Calculated properties

Compound & Symmetry & System & Method & net spin magnetic moment per cell [Bohr magnetons] & Maximum local spin moment [Bohr magnetons] \\
\hline
Al2Ga3P4As & #8 & neutral vacant P site (site 3 of 4), 30-atom host supercell & DFT-PBEsol & 0.996 & 0.138 \\